Simulation summary

| Formula | Space group | Case | Method | Remark | Result |
|---|---|---|---|---|---|
| CoTeMoO₆ | - | neutral missing Mo atom (v_Mo) in a sheet, 36-atom cell | GGA-PBEsol | not the ground state | total magnetic moment per cell 14 μ_B; largest local spin magnetic moment μ_spin 2.545 μ_B |
| cubic Mo₉Ta₃W₄ | #221 | - | PET-OMat-S (machine-learned potential) | - | GH 111.3 GPa; VRH-averaged elastic modulus E 291.3 GPa; frequency of the highest optical mode at Γ in the computed cell 259.4 cm⁻¹; energy relative to the composition-weighted average of WMo₃ and WTa₃ in their Fm3̄m forms -96.35 meV per atom; ν (Hill average) 0.309; vL (polycrystal) 5.422 km/s |
| LaCoSb2 | P4/nmm | neutral La vacancy, 32-atom cell, from the pure elements | GGA-PBEsol | - | formation enthalpy 4.20 eV |
| hexagonal Ru₆ZrP₄ | #187 | - | r2SCAN+D3(BJ) | - | density of states N(E) averaged over approximately EF ± 0.4 eV 0.348 states/eV per atom |